Calculated properties

the Σ67 (972)[-111] symmetric tilt grain boundary in fcc Cu; RPBE (remark: the same calculation in r2SCAN missed its lab check); grain boundary energy 0.733 J/m²
Si [#227], tensile loading in the [211] direction, uniaxial stress state; r²SCAN; distance between the Si-Si neighbours that the load stretches most (at 12.5% tensile strain) 2.552 Å; distance between the Si-Si neighbours that the load stretches most (at 15% tensile strain) 2.602 Å; distance between the Si-Si neighbours that the load stretches most (at 17.5% tensile strain) 2.662 Å; distance between the Si-Si neighbours that the load stretches most (at 20% tensile strain) 2.726 Å; distance between the Si-Si neighbours that the load stretches most (at 22.5% tensile strain) 2.797 Å; distance between the Si-Si neighbours that the load stretches most (at 25% tensile strain) 2.876 Å
MoO(NH₂)Cl₄* + H* → MoO(NH₂)Cl₃* + HCl* on the Mo/N-terminated β-Mo₂N(001) surface; RPBE//rev-vdW-DF2 (remark: this method puts whole depositions too far uphill); reaction energy (each species adsorbed separately) -1.24 eV
face-centered cubic Rh, In-vacancy complex (InRh–VRh), ground-state configuration along the migration path; RPBE (remark: the same calculation in PBEsol missed its lab check); lowest principal value of the elastic dipole (positive if it expands the crystal) -0.4 eV; middle principal value of the elastic dipole (positive if it expands the crystal) 2.0 eV; highest principal value of the elastic dipole (positive if it expands the crystal) 3.4 eV
gaseous WCpH2⁻, triplet, anion of: (cyclopentadienyl)dihydridotungsten; PBE0-D3(BJ)//ωB97X-D3(BJ) (remark: the singlet is spin-contaminated, so the true gap may differ much); electronic energy of the singlet relative to the triplet 0.20 eV
chlorine-on-oxygen substitutional defect in amorphous indium-gallium-zinc oxide (In:Ga:Zn molar ratio of 3:2:1), EF at the CBM, chemical potentials referenced to ½Cl₂ and ½O₂; HISS (remark: a learned potential made the glass; not checked against measurements); standard deviation over sites of the formation energy (charge +1) 0.71 eV
aqueous conversion of [Ga(C6H4O2)2(H2O)]⁻ (trigonal bipyramidal, singlet, ligand bound by 4 phenolic O) to [Ga(C6H4O2)2]⁻ (tetrahedral, singlet, ligand bound by 4 phenolic O), balanced by liquid water; ligand, in any protonation state: catecholate; ωB97M-V/SMD//B3LYP-D4 with no outer waters (remark: not checked against measurements); standard Gibbs energy change at 25 °C 1.3 kJ/mol
amorphous SiO2 with 4.1 OH per nm², reaction O-[C3H9Si]* + MoO2Cl2 → O-MoO2Cl* + [C3H9Si]Cl at a full inhibitor layer of (diethylamino)trimethylsilane (bound by SiMe3(NEt2) + H* → SiC3H9* + C4H11N; 2.8 per nm²), less one molecule per cell,, 1.45 nm² cell, gas at 10 Pa; transition-state theory on r²SCAN+rVV10 (remark: not checked against measurements; one patch of a glass that a learned potential made; the slab has a lower form; with estimated vibrations); log10 of the net rate per site in s⁻¹, ignoring competing reactions (250 °C) -9.4; log10 of the net rate per site in s⁻¹, ignoring competing reactions (400 °C) -7.4; log10 of the net rate per site in s⁻¹, ignoring competing reactions (550 °C) -6.0
single Ru atom adsorbed at an A-type, square-microfaceted step of Co(0001); transition-state theory on RPBE (remark: the same calculation in r2SCAN+rVV10 missed its lab check on barriers); rate per path of hopping along the step's foot (25 °C) 3.9e+06 s⁻¹; rate per path of hopping along the step's foot (100 °C) 5.9e+07 s⁻¹; rate per path of hopping along the step's foot (250 °C) 1.3e+09 s⁻¹; rate per path of hopping along the step's foot (400 °C) 7.2e+09 s⁻¹
one tungsten atom on an unsupported 1T-phase HfSe₂ monolayer with one selenium vacancy on the upper side, TS for passing through the sheet; r²SCAN+rVV10 (remark: the spin state depends on the k-mesh); Hirshfeld moment of W 0.25 μB; net spin moment 2 μB
Al [#225], suspended 0.66 nm diameter [110]-oriented nanowire, 6 atoms per period; r²SCAN (remark: not checked against measurements); excess energy over the bulk crystal (0 K) 0.688 eV/atom; excess energy per nominal surface area (0 K) 1.14 J/m²
the gas-phase dissociation SeO(OH)2⁻ (in loosely held pieces) → SeO(OH) + OH⁻; ωB97M-V//ωB97X-D3(BJ) (remark: not checked against measurements); dissociation energy at 0 K 2.93 eV